Simulation summary

Formula	Symmetry	System	Functional	Remark	Result
Co(VO)2(PO4)2	P21/c	(010) surface, ending in half a plane of O over V	r2SCAN+U	-	azimuthally averaged tensile surface stress 1.4 N/m
HfZrO4	Pc, #7	Y–Ti complex (Y_{Hf}–Ti_{Hf}), long-range-ordered alloy	HSE06	the host may rearrange around Ti_Hf–Y_Hf(+1)	(1+/0) defect level above the top of the valence band 0.60 eV; (1+/0) defect level below the bottom of the conduction band 4.99 eV
GaAlN2	Pmc21, #26	N self-interstitial	r2SCAN with HSE06 band edges	further charges may be stable	PL FWHM (300 K, hole capture, initial charge 0) 0.79 eV
LiTbO2 (100)	Pnma, #62	O termination above Li	r2SCAN	4f levels left out	position of filled surface states above the valence band edge 0.46 eV; lowest empty surface level below the bottom of the conduction band 0.89 eV; azimuthally averaged tensile surface stress -1.4 N/m